Within LDA, Rb2CaCl2I2 [I4/mmm] (+2% biaxial strain in the (001) plane) is found to have a static permittivity of 8.0.
Within PBEsol, tetragonal Al4 In1 P5 [I-4m2] is found to have a static permittivity of 11.1.
CdScAsS [R3m] was studied in PBEsol, where its static permittivity equals 12.3.
Within PBEsol, chalcopyrite ZnGeN2 is found to have a static permittivity of 10.6.
Within r2SCAN, orthorhombic I2 O1 Sr2 [Ibam] (+2% (100) biaxial strain) is found to have a static permittivity of 10.5.
Within PBEsol, tetragonal Li1 N2 Ta1 [I-42d] (at the lattice parameters of LiVN2) is found to have a static permittivity of 10.7.
Within LDA, rhombohedral Cs2 F6 Rb1 Rh1 [R-3] is found to have a static permittivity of 7.6.
cubic Hf1 In1 Ir1 Mg1 [F-43m] was studied in PBEsol (remark: doubtful), where its static permittivity equals 34.8.
Within PBEsol, NaPtPO4 [I4/mcm] is found to have a static permittivity of 7.8.
Within PBEsol, β-TaNO [P21/c] (+1.6% (010) biaxial strain, out-of-plane dimension fixed) is found to have a static permittivity of 27.5.
Within PBEsol, trigonal As1 La1 O6 Pt1 [P312] is found to have a static permittivity of 14.3.
Within PBEsol, monoclinic Ag1 As1 Au1 Cs4 P1 [Cm] (remark: doubtful) is found to have a static permittivity of 13.8.
Within PBEsol, Sr3Lu4O9 [R3] is found to have a static permittivity of 17.0.
Within r2SCAN, rhombohedral Cd3 Mg1 Se1 Te3 [R3m] is found to have a static permittivity of 9.6.
Within PBEsol, monoclinic B1 Cu1 O1 Se1 [Cc] (under 1.5 GPa) is found to have a static permittivity of 15.1.
Within r²SCAN+D4, RbAgO2 [Cmcm] is found to have a static permittivity of 6.4.